Calculated properties

thermal TiSi2 ALD on Si-terminated C49-TiSi2(021) (a < c < b) using TiBr4/SiH3N(CH3)2 cycles, doses: 10 Pa for 2 s then 100 Pa for 10 s, with 5 s purges by a mean-field microkinetic model on RPBE//rev-vdW-DF2 (worse than guessing on published processes) (remark: this model missed its lab check; some by-products' volatility is assumed; no growth of TiSi2; that may be false, as this functional puts deposition too far uphill) => net Si deposition per ALD cycle at 400 °C 0.024 atoms/nm², net Ti deposition per ALD cycle at 400 °C 0.00 atoms/nm²
thermal ALD of ZrSi2 on Si-terminated ZrSi2(021) (axes c < a < b) from Zr(CH3)2Cp2, then SiH4, doses: 10 Pa for 2 s then 100 Pa for 10 s, with 5 s purges by a mean-field microkinetic model on r2SCAN+rVV10//rev-vdW-DF2 (worse than guessing on published processes) (remark: this model missed its lab check; the model has no sink for the precursor's carbon, so any that stays limits growth; no growth of ZrSi2, with solid SiC favoured; that may be false, as this functional puts deposition too far uphill) => net Si deposition per ALD cycle at 200 °C 0.00 atoms/nm², net Zr deposition per ALD cycle at 200 °C 0.00 atoms/nm², net Si deposition per ALD cycle at 300 °C 0.00 atoms/nm², net Zr deposition per ALD cycle at 300 °C 0.00 atoms/nm², net Si deposition per ALD cycle at 400 °C 0.00 atoms/nm², net Zr deposition per ALD cycle at 400 °C 0.00 atoms/nm²
thermal ALD of TiSi on Si-terminated TiSi(210) (axes b < c < a) from Ti(CH3)2Cp2, then SiH3CH3, doses: 10 Pa for 2 s then 100 Pa for 10 s, with 5 s purges by a mean-field microkinetic model on rev-vdW-DF2 (worse than guessing on published processes) (remark: this model missed its lab check; growth from the precursor alone may be false; the model has no sink for the precursor's carbon, so any that stays limits growth; no growth of TiSi, with solid SiC favoured; that may be false, as this functional puts deposition too far uphill) => net Si deposition per ALD cycle at 200 °C 0.00 atoms/nm², net Ti deposition per ALD cycle at 200 °C 0.00 atoms/nm², net Si deposition per ALD cycle at 400 °C 0.00 atoms/nm², net Ti deposition per ALD cycle at 400 °C 0.00 atoms/nm²